r²SCAN predicts that BiFeSe [Pbca] has a Se a-axis RMS displacement at 298 K of 0.090 Å, a Se rms displacement from equilibrium along b, ⟨u_b²⟩^(1/2), at 298 K of 0.093 Å and a Se c-axis RMS displacement at 298 K of 0.108 Å. r²SCAN+rVV10 gives NbOBr2 [C2] a Br a-axis RMS displacement at 298 K of 0.104 Å, a Br rms displacement from equilibrium along b, ⟨u_b²⟩^(1/2), at 298 K of 0.127 Å and a Br c-axis RMS displacement at 298 K of 0.098 Å.